Computed values

Compound  System  Functional  Remark  Result
Cl-passivated Si(001)-(2×1)  reaction Ge2H6(g) + Cl* → GeH3* + GeH3Cl(g) (exchange with a surface group; the two bonds swap partners) at a surface Si atom, 2.36 nm² surface cell  transition-state theory on RPBE//r2SCAN+rVV10  not checked against measurements  log10 of the rate of crossing the barrier in s⁻¹ (from the gas at 1 Torr, per free site, 400 °C) -23.8; log10 of the rate of crossing the barrier in s⁻¹ (from the gas at 1 Torr, per free site, 600 °C) -18.0; log10 of the rate of crossing the barrier in s⁻¹ (from the gas at 1 Torr, per free site, 800 °C) -14.3; log10 of the rate of crossing the barrier in s⁻¹ (from the gas at 1 Torr, per free site, 1000 °C) -11.7
α-cristobalite SiO2 cut along the (101) plane and hydroxylated to 4.9 Q³ Si–OH groups per nm²  etch step (*O)2GeF2 + H2O(g) → (*O)GeF2(OH) + *OH (H2O breaking the Ge-O back bond; once the site has reacted with 1 HF; Ge in place of the reacting Si atom), 1.63 nm² surface cell  transition-state theory on r2SCAN+rVV10  this method missed its lab check on barriers  log10 of the rate of crossing the barrier in s⁻¹ (from the gas at 1 Torr, per free site, 25 °C) 1.5; log10 of the rate of crossing the barrier in s⁻¹ (from the gas at 1 Torr, per free site, 250 °C) 1.3; log10 of the rate of crossing the barrier in s⁻¹ (from the gas at 1 Torr, per free site, 600 °C) 1.3; log10 of the rate constant of crossing the barrier in s⁻¹ (from the adsorbed state, 25 °C) 3.2; log10 of the rate constant of crossing the barrier in s⁻¹ (from the adsorbed state, 250 °C) 7.2; log10 of the rate constant of crossing the barrier in s⁻¹ (from the adsorbed state, 600 °C) 9.4